InGaAsSb (space group Pmn2_1), neutral As vacancy defect, vs. pure elements, 32 atoms/cell by PBEsol => defect formation energy 2.34 eV
YNb2Pd9 (space group P4/mmm), neutral Nb-on-Pd antisite (site 3 of 4), 24-atom cell, from the pure elements by PET-OMat-S (machine-learned potential) => defect formation energy 0.24 eV